{"formula": "monoclinic zirconium(IV) oxide", "case": "Cl-for-O substitution adjacent to interstitial H (Cl_O–H_i), charge -1, spin 1/2, on the O site with 3 Zr at a mean 2.09 Å, about C1 symmetry, nucleus: Zr with 6 O at 2.04 to 2.38 Å, 1 H at 2.11 Å and 1 Cl at 2.73 Å, 3.56 Å from the atom with the most spin", "xc": "DD-PBE0 on HSE06 geometries", "remark": "hardly checked against measurements for such a metal; much of the isotropic part may be the PAW potential's error; the isotropic part is numerically unsure by about 3 MHz; the orbital term is left out, and may be large; the isotropic part lacks core polarization", "isotropic ⁹¹Zr hyperfine coupling a [MHz]": 4.82}